DFT results

- Mo₄FeS₈ [#156]: DFT-PBEsol formation energy from the elements -0.85 eV per atom
- VZrSbO₇ [#14]: r2SCAN+rVV10 formation energy from the elements -2.49 eV per atom
- V₃O₄ [#141]: DFT-r2SCAN formation energy from the elements -2.52 eV per atom
- WIn₂CuO₄ [#2]: DFT-r2SCAN formation energy from the elements -1.50 eV per atom
- Mo₂InN₃ [#194]: DFT-r2SCAN formation energy from the elements -0.39 eV per atom
- CoNiIn3 [C222]: DFT (LDA) formation energy from the elements -0.09 eV per atom
- AlNi₄PSe₄ [#186]: r2SCAN+rVV10 formation energy from the elements -0.55 eV per atom
- RuAl₂O₅ [#52]: DFT-r2SCAN formation energy from the elements -2.34 eV per atom
- V₂Fe₃O₈ [#36]: r2SCAN+U formation energy from the elements -2.00 eV per atom
- SnNi₃O₅ [#7]: r2SCAN+U+rVV10 formation energy from the elements -1.45 eV per atom
- Sn₃Ge [#115]: DFT-r2SCAN formation energy from the elements 0.04 eV per atom
- Au₅Ti₃Sr [#11]: DFT-r2SCAN formation energy from the elements -0.54 eV per atom